| Formula | Space group | Case | Functional | Remark | Result |
|---|---|---|---|---|---|
| TiC | Fm-3m, no. 225 | Pd impurity, Δμi ≤ 0 and vacancy E_f ≥ 0 as the only bounds on the rich limits, no limits from other compounds | RPBE on r²SCAN geometries | the same calculation in r2SCAN missed its lab check | equilibrium activation energy Q for diffusion via C vacancies in the Ti-rich limit, measured from its lowest-energy site 2.48 eV; equilibrium activation energy for diffusion by the C vacancy mechanism, relative to its most stable site (C-rich limit) 3.98 eV |
| WC | P-6m2, no. 187 | Rh impurity, Δμi ≤ 0 and vacancy E_f ≥ 0 as the only bounds on the rich limits, no limits from other compounds | RPBE on r²SCAN geometries | the same calculation in r2SCAN missed its lab check; this route is in doubt | equilibrium activation energy Q for diffusion via C vacancies in the W-rich limit, measured from its lowest-energy site 9.21 eV; equilibrium activation energy for diffusion by the C vacancy mechanism, relative to its most stable site (C-rich limit) 10.42 eV |